DFT results

crystal	space group	system	method	result
In3Zn2	No. 127	(100) slab, 7.2 Å thick film	DFT (LDA)	electronic density of states near the Fermi level (within about 0.2 eV) 0.363 states/eV per atom
Cr2S4Zr	-	(001) surface slab, ~11 Å thick, indexed on the ordered crystal's axes, outermost S replaced by O	DFT (LDA)	electronic density of states near the Fermi level (within about 0.2 eV) 0.504 states/eV per atom; spin polarization near E_F 11.74 %; largest atomic spin magnetic moment 2.512 Bohr magnetons